Simulation summary

ωB97M-V/SMD//B3LYP-D4 with no outer waters predicts that the [Zn(SO₄)(OH)(H₂O)₄]⁻ anion in water (octahedral, singlet, ligand bound by 1 sulfuryl O; ligand, in any protonation state: sulfate) has a Wiberg bond order from Zn to the ligand's sulfuryl O of 0.13, a Wiberg index for the zinc–hydroxide bond of 0.22, a minimum zinc–water Wiberg bond index of 0.08 and a WBI_max(Zn–OH₂) of 0.10.